We ran ωB97M-V//ωB97X-D3(BJ) on the gas-phase dissociative ionization e⁻ + SeO3 → SeO2 + O⁺ + 2 e⁻ (remark: not checked against measurements) and found that its thermodynamic energy threshold E_thr at 0 K is 15.72 eV.